First-principles data

trigonal ScYN<sub>2</sub> in P3m1 by PBEsol → computed smallest direct gap 1.862 eV
TiO2 in Pnma, +2% biaxial strain in the (010) plane, other dimensions held by PBE → strain energy per atom 9.241 meV atom⁻¹, half-trace of the in-plane stress tensor (compression negative) 4.608 GPa
L12 NiAu<sub>3</sub> by PET-OMat-S (machine-learned potential) → formation energy 0.07 eV per atom
orthorhombic Cd<sub>3</sub>Se<sub>2</sub>Te in Cmc2<sub>1</sub>, uniaxially strained by -3.6% along [100] by PBE → computed smallest direct gap 0.561 eV